DFT results

[r2SCAN on r2SCAN+rVV10 geometries] amorphous HfAl2O5, reaction Hf-O + HF → Hf-F + H-O of one molecule with one Hf-O bond, mean over 3 typical bonds (remark: the same calculation in r2SCAN+rVV10 missed its lab check on reaction energies; a learned potential made the glass; the search is unsure in glasses with a metal; many such bonds gave no path): ΔE_rxn (vs. free molecule + empty glass, negative = favourable) = -0.17 eV
[ωB97M-V//r2SCAN+rVV10] amorphous SiO2 with 4.1 OH/nm², reaction hexyne → C6H10(HO)* (in which the surface's Si-O bond parts, with what it took from the surface in brackets; hexyne = 3-hexyne), lateral cell area: 1.45 nm² (remark: not checked against measurements; one patch of a glass that a learned potential made; the slab has a lower form): energy of the adsorbed products relative to the separated reactants, with surface annealing = -0.83 eV
[r2SCAN+rVV10] bare Co(0001), reaction MoO2Cl2 → MoO2Cl* + Cl* at a full inhibitor layer of 3-hexyne (bound by hexyne → C6H9* + ½ H2; 3.4 per nm²), less one molecule per cell,, 1.47 nm² cell (remark: not checked against measurements; the reference layer relaxed to a lower form): final-state energy with products adsorbed, relative to reactants at infinite separation = -2.77 eV
[r2SCAN+rVV10] amorphous ZrSiO4, reaction Zr-O + H2O → Zr-OH + H-O of one molecule with one Zr-O bond, lowest found in a search over such bonds (remark: this method missed its lab check on reaction energies; a learned potential made the glass; the search is unsure in glasses with a metal; the attacked bond doesn't fully break): ΔE_rxn (vs. free molecule + empty glass, negative = favourable) = -1.56 eV
[rev-vdW-DF2//r2SCAN+rVV10] NH2/NH-terminated amorphous Si3N4 (4.3 NH2/nm², 4.3 NH/nm²), reaction [C5HF6O2]* + HfCp(NMe2)3 → NMe2* + [C5HF6O2]Hf(C5H5)(NMe2)2 (HfCp(NMe2)3 = (cyclopentadienyl)tris(dimethylamido)hafnium) at a full inhibitor layer of hexafluoroacetylacetone (enol) (bound by Hhfac + NH2* → C5HO2F6* + NH3; 1.7 per nm²), less one molecule per cell,, lateral cell area: 1.16 nm² (remark: not checked against measurements; its edge-sharing tetrahedra may be unusually reactive; one patch of a glass that a learned potential made; other bonds change too; the slab has a lower form): final-state energy with products adsorbed, relative to reactants at infinite separation = -1.46 eV, E(separated products) − E(separated reactants) = -0.70 eV
[optB88-vdW//rev-vdW-DF2] the reaction SiF(CH3)3* → Si(CH3)3* + F* on Ir(111) (remark: not checked against measurements): reaction energy relative to isolated adsorbed species, without coadsorbate interactions = 0.69 eV
[r2SCAN+rVV10//rev-vdW-DF2] reaction Ti(C2H5)I3* → TiI3* + C2H5* on Al-terminated γ-TiAl(110) (remark: this method puts whole depositions too far uphill; the slab's lower magnetic state isn't used): reaction energy relative to isolated adsorbed species, without coadsorbate interactions = 0.21 eV
[optB88-vdW//rev-vdW-DF2] reaction cyclo[CH2CH2CH2CHCHCH]* → chd* + H* on Ru/Si-terminated CsCl-type RuSi(110), chd: 1,3-cyclohexadiene (remark: not checked against measurements): reaction energy relative to isolated adsorbed species, without coadsorbate interactions = 0.05 eV
[rev-vdW-DF2//r2SCAN+rVV10] unpassivated clean GaAs(110) surface, reaction In(CH3)3(g) → In(CH3)2* + CH3* (dissociative adsorption; In(CH3)2 goes to the As atom and CH3 to the Ga atom) at two top atoms that surface each other across a trough (bare Ga and bare As), 1.35 nm² slab cell (remark: not checked against measurements): reaction energy with the separated reactants as the zero of energy, to the product = -1.19 eV
[RPBE//rev-vdW-DF2] reaction cyclo[C(CH3)(SiCl2)CHCHCHCH]* → (MeCp)* + SiCl2* on Si-terminated ZrSi2(021) (axes c < a < b) (remark: not checked against measurements): reaction energy relative to isolated adsorbed species, without coadsorbate interactions = -0.84 eV
[r2SCAN+rVV10//rev-vdW-DF2] the reaction HCO* → CH* + O* on Mo(321) (remark: not checked against measurements): reaction energy relative to isolated adsorbed species, without coadsorbate interactions = -1.70 eV
[RPBE//rev-vdW-DF2] reaction of surface-bound NH3 with one chlorine adatom that leaves NH2 and HCl adsorbed on the Mo/N-terminated (001) face of beta-phase Mo2N (remark: not checked against measurements; the program warned about an electronic state): reaction energy relative to isolated adsorbed species, without coadsorbate interactions = 1.74 eV
[RPBE//r2SCAN+rVV10] pristine C54-TiSi2(001), reaction Hacac → C5H7O2* + H* (by C-H scission, with further changes of bonds; Hacac = acetylacetone (enol)), lateral cell area: 1.57 nm² (remark: not checked against measurements; other bonds change too; the slab has a lower form): final-state energy with products adsorbed, relative to reactants at infinite separation = 0.58 eV
[r2SCAN+rVV10//rev-vdW-DF2] CH2CH* + O* → C2H2* + OH* step on the (111) surface of Rh (remark: not checked against measurements; the slab's lower magnetic state isn't used): reaction energy relative to isolated adsorbed species, without coadsorbate interactions = -0.17 eV
[RPBE//rev-vdW-DF2] surface reaction CH2NH2_ads → CH2_ads + NH2_ads on NiSi2(111), Si termination (remark: not checked against measurements): reaction energy relative to isolated adsorbed species, without coadsorbate interactions = -0.14 eV
[r2SCAN on r2SCAN+rVV10 geometries] a-Ga2O3, reaction Ga-O + H2O → Ga-OH + H-O of one molecule with one Ga-O bond, scission of a representative 1.82 Å bond, with 4 O around the attacked gallium and 3 Ga around the leaving oxygen, whose other bonds lie 119° and 133° from it (remark: the same calculation in r2SCAN+rVV10 missed its lab check on reaction energies; a learned potential made the glass; other bonds change too; the search is unsure in glasses with a metal; the attacked bond doesn't fully break): ΔE_rxn (vs. free molecule + empty glass, negative = favourable) = -0.06 eV